{"compound": "TlScF6", "space_group": "R-3", "system": "at 5 GPa", "method": "HISS", "calculated smallest direct gap [eV]": 7.616}
{"compound": "RbBeP", "space_group": "P-6m2", "method": "LDA", "calculated smallest direct gap [eV]": 0.895}